First-principles data

We ran DFT-r2SCAN on Sr2RhF8 in C2/m, no. 12 and found that its electron DOS effective mass is 19 m_e, its CB effective density of states at room temperature is 2e+21 cm^-3, its energy difference from the first conduction band to the next with the same spin is 1.88 eV, its m*_DOS,h is 26 m_e, its Nv at room temperature is 3.3e+21 cm^-3 and its VB1–VB2 splitting in the spin channel of the VBM is 0.33 eV.
When C12H8CoN8 in P-1 is calculated with r2SCAN+rVV10, the electron DOS effective mass is 14 m_e, the CB effective density of states at room temperature is 1.2e+21 cm^-3, the energy difference from the first conduction band to the next with the same spin is 0.00 eV, the m*_DOS,h is 12 m_e, the Nv at room temperature is 1.1e+21 cm^-3 and the VB1–VB2 splitting in the spin channel of the VBM is 0.07 eV.
When K2H2S in I4/mmm is calculated with DFT-r2SCAN, the electron DOS effective mass is 1.3 m_e, the CB effective density of states at room temperature is 3.7e+19 cm^-3, the energy separation to the next conduction band is 1.64 eV, the effective mass of holes is 4.0 m_e, the m*_DOS,h is 6.4 m_e and the Nv at room temperature is 4.1e+20 cm^-3.
When Ba2Ca2SbAsO in I4mm, no. 107 is calculated with r2SCAN+rVV10, the electron DOS effective mass is 0.30 m_e, the CB effective density of states at room temperature is 4.1e+18 cm^-3, the energy separation to the next conduction band is 1.03 eV, the effective mass of holes is 0.30 m_e, the m*_DOS,h is 0.79 m_e and the Nv at room temperature is 1.8e+19 cm^-3.